First-principles data

| Crystal | System | Theory | Remark | Absolute IR intensity A per cell (E-field perpendicular to the surface) [km/mol] |
|---|---|---|---|---|
| SiO2(101) (α-cristobalite, 4.9 single silanols/nm²) | band of the Si-O stretch of O bonded to Hf and Si (mixed with the Hf-O stretch of O bonded to Hf and Si; one mode per cell) at the reacting site before the step Hf-O-H* + SiMe3(NMe2) → Hf-O-SiMe3* + HNMe2 (earlier: HfCl4 binds at O-H and loses Cl as HCl, then H2O replaces the grafted group's Cl with OH, releasing HCl (three times)), slab model with a cell area of 1.6 nm² | rev-vdW-DF2 | not checked against measurements | 360 |